Simulation summary

compound  space group  case  functional  result
PdAlTe₄  C2/m  (001) plane strained biaxially by -0.8%  PBEsol  lowest ω_opt(Γ) (< 0 if imaginary) 61.21 cm-1
ZrNbSiC  P-6m2  -  HSE06  lowest ω_opt(Γ) (< 0 if imaginary) 103.4 cm-1
BaCuZnGa  R3m  -  SevenNet-0 (machine-learned potential)  lowest ω_opt(Γ) (< 0 if imaginary) 56.60 cm-1
BeCd₅S₄Se₂  Cm  -  PBEsol  lowest ω_opt(Γ) (< 0 if imaginary) 36.90 cm-1
ordered CuBS₁.₅Se₀.₅  C2  -  PBEsol  lowest ω_opt(Γ) (< 0 if imaginary) 86.13 cm-1; ⟨ε∞⟩ 9.041; zero-frequency electronic refractive index (directional average) 3.007
alpha-As₂Te₃  C2/m  (001) plane strained biaxially by -1%  rVV10  lowest ω_opt(Γ) (< 0 if imaginary) 37.66 cm-1
Ca₂MoO₅  C2  pressurized to 9 GPa  PET-OMAD-S (machine-learned potential)  lowest ω_opt(Γ) (< 0 if imaginary) 153.9 cm-1
ordered Sn₀.₅Si₀.₅O₂  Cmmm  +4.5% shear, axes [001] and [010]  PBEsol  lowest ω_opt(Γ) (< 0 if imaginary) 134.6 cm-1; directionally averaged lattice thermal conductivity κL at room temperature 25.11 W/m-K; mean κ_lat of the monoisotopic crystal at room temperature 26.04 W/m-K